{"formula": "Pb3Si5", "sg": "P1, triclinic", "case": "at the lattice parameters of Sn3Si5", "xc": "DFT (PBEsol)", "mean distance to the nearest neighbour [Å]": 2.611, "mean distance from the Pb site to its 4 nearest neighbours [Å]": 3.048}
{"formula": "CdSc2SnO6", "sg": "P-6m2, hexagonal", "xc": "SevenNet-l3i5 (machine-learned potential)", "lowest optical phonon at the zone centre (negative if imaginary) [cm⁻¹]": -202.3}